* InGaSSe (#160), freestanding sheet, 3 layers: MS2 ionization potential 5.86 eV
* GaAl<sub>3</sub>AsSb<sub>3</sub> (11-20) (#160), 8.6 Å film: DFT (PBE) ionization potential 4.87 eV
* BaAg<sub>2</sub>TiS<sub>4</sub> (010) (#23), 7.0 Å film: rev-vdW-DF2 ionization potential 5.80 eV
* ordered AlP<sub>0.5</sub>As<sub>0.5</sub> (11-20) (#156), 9.8 Å film: r2SCAN meta-GGA ionization potential 5.85 eV